formula  space group  case  measured  functional  remark  electron effective mass m* [mₑ]
PbBi2Te2Se2  P2/m  -3% uniaxial deformation along [100]  -  revTPSS  doubtful: the gap is so narrow that the bands may be inverted  0.26
WO3  Pm-3m  at p = 20 GPa  WO3 (P21/c) at ambient pressure: electron mass = 0.9 m_e (298 K, approximate value)  MN12-SX  doubtful  0.27
C2H10N2O5  P21212  -  -  r2SCAN+D3(BJ)  -  1.79
Sn2Pb2GeSTe4  Imm2  -0.5% biaxial strain in the (001) plane  -  r²SCAN  doubtful  0.17
GeIF3  Cmc21  at 3 GPa  -  LDA  -  0.40
BeZn4S3Se2  I-4m2  -  -  PBEsol  -  0.17
Ga2S2Te  I41md  +0.5% uniaxial strain along [100]  -  LAK  doubtful: the cell may not be fully relaxed  0.44
PtSe2O8  C2/m  -  -  TM  -  2.64
Ag3ClI2  Imm2  -  -  PBEsol  -  0.18
RbAlSe2O8  P-3m1  at p = 8 GPa  -  LDA  -  0.51
Rb2NbO3F  I4mm  -  -  LAK  doubtful  0.49
C7H6N2  P21  -  -  HSE06+D3  -  2.69
C6H18Cr2N12  R-3  +1.6% strain along [1-100], no Poisson relaxation  -  HSE06  -  3.06
C11H12FAtN4O3  P1  -  -  r2SCAN+rVV10  -  1.88
KLuO2  P63/mmc  -  -  OFR2  -  0.40
NaAgZn2F6  P4/mmm  -  -  SG4  -  0.50
C6H3Cl3  C2/c  -  -  r2SCAN+D3(BJ)+SOC  -  3.59
MgZrO3  P4mm  -  -  r2SCAN+D3(BJ)  -  0.45
SiO2  P6322  -2.4% uniaxial deformation along [11-20]  SiO2 (amorphous): electron mass = 0.5 m_e (film, tunnelling effective mass, thermally grown thin oxide, Fowler-Nordheim tunnelling)  LDA  -  0.57
Zn6SnSSe6  R3m  -  -  TM  -  0.16
Cs2Rb2KCuBi2  R-3m  -  -  PBEsol  -  0.13
LaNbO4  I41/amd  -  -  r²SCAN  -  1.11
Se  C2221  -1% uniaxial deformation along [010]  -  TASK  doubtful  0.75
C7H8S  P21  at p = 4 GPa  -  r2SCAN+D3(BJ)  doubtful  1.15